{"compound": "B2BaO5Sr", "space_group": "P4/nbm", "method": "DD-r²SCANH with spin-orbit coupling", "excess of the least direct gap over the band gap by DD-r2SCANH [eV]": 0.03}